With r2SCAN + Landauer transport, we obtain for Mo at the Σ3 (111)[1-10] symmetric tilt grain boundary in bcc W (W-site substitution, solute areal density 1.44 nm⁻²) (remark: this method missed its lab check on pure metals' clean boundaries; may not be converged) a ΔRA relative to the clean boundary of 0 fΩ m², a RA of 1.47 fΩ m², an average reflection probability R of 55.4 % and a conductance per area from the Landauer formula of 0.3768 ×10¹⁵ S/m².
Calculations on the fcc Ir Σ9 (221)[1-10] symmetrical tilt grain boundary containing F (Ir-site substitution, solute areal density 4.51 nm⁻²) with PBEsol + Landauer transport (remark: the same calculation in r2SCAN missed its lab check on pure metals' clean boundaries; the solute changed the boundary's structure; may not be converged) yield a ΔRA relative to the clean boundary of 0.189 fΩ m², a RA of 0.800 fΩ m², an average reflection probability R of 61.2 % and a conductance per area from the Landauer formula of 0.7659 ×10¹⁵ S/m².